Calculated properties

At the r²SCAN+rVV10 level, PbLuO2F (Pnma) shows a volume per atom of 15.9 Å3/atom.

At the an optimally tuned hybrid (PBE-based) level, Al(SO4)F (Pna21) shows a calculated direct–fundamental bandgap difference (optimally tuned hybrid functional) of 0.03 eV, a tuned SR EXX fraction of 44.9 % and a WF spread Ω for the orbital used to tune the hybrid of 3.44 Å².

According to r²SCAN+U, with Eu²⁺ and U = 5 eV, EuHf(BO3)2 (R-3) has a bottom of the unoccupied 4f states (r2SCAN+U) of 13.1 eV and a top of the occupied 4f states (r2SCAN+U) of 2.4 eV.

According to r²SCAN, BaC2 (P4/mmm) has a volume per atom of 20.2 Å3/atom.

According to r²SCAN, YNi (Pm-3m) has a calculated E_gap of 0.00 eV.

At the r²SCAN level, Sc2OsTl (Fm-3m) shows a volumetric mass density of 10.52 g/cc, a decomposition energy (negative if stable) of 93 meV/atom, an atomisation energy per atom of 4.87 eV per atom and a N(E_F) of 0.52 per eV per atom.

At the r²SCAN level, Fe(OH)2F (Cc) shows a maximum altermagnetic spin splitting of 0.15 eV, an average altermagnetic spin splitting of 0.036 eV and an altermagnetic (AM) stabilisation energy ΔE = min(E_non-AM) − min(E_AM) of 41.7 meV per magnetic atom.

According to PBE0, Co3F8 (Cmmm) has a DFT-PBE0 energy gap E_g of 2.74 eV.

According to HSE, TlBF4 (F-43m) has a calculated E_g (direct) of 7.34 eV.

According to r²SCAN+rVV10, FeGaReO6 (P-421m) has a volume per atom of 10.3 Å3/atom.

At the r²SCAN+rVV10 level, Ca3La2Pb3 (P63/mcm) shows a volumetric mass density of 6.13 g/cc, a decomposition energy (negative if stable) of 32 meV/atom, an atomisation energy per atom of 3.79 eV per atom and a N(E_F) of 0.16 per eV per atom.

At the r²SCAN level, Mo2I3Cl3 (Cc) shows a max. atomic moment of 2.10 μ_B, a magnetization of 0.00 T and a min(E_non-FM) − E_FM of -2 meV per magnetic atom.

According to r²SCAN+U, rhombohedral La2CoMnO6 has a volumetric mass density of 6.86 g/cc.

According to GGA-PBE, CeAgSi2 (Cmcm) has a net spin moment of 0.12 μ_B/atom.

According to r²SCAN, ZrSi2-type HfGe2 has a net spin moment of 0.00 μ_B/atom.

When SrP2O6 (amorphous) is measured, the optical gap is 6.8 eV (metaphosphate glass, thin sample, edge at 180 nm, VUV transmission edge). According to GGA-PBE, SrP2O6 (C2) (compare: structure) has a PBE band gap of 5.27 eV.